Computed values

Compound; Case; Functional; Remark; Frozen-atom removal energy (to take neutral SiH far away with every atom frozen) [eV]
Si(110) with a monolayer of H in on-top sites (one per top-layer Si); recoil ejection of SiH from the surface, kick 50° from the outward normal at a random open azimuth to the group SiH as a whole, which has 3 Si-Si bonds to the surface and whose Si lies 1.22 Å below the highest atom, 1.25 nm² cell at 0 K; RPBE on r²SCAN geometries; the same calculation in r2SCAN missed its lab check on differences between elements' cohesive energies; 6.56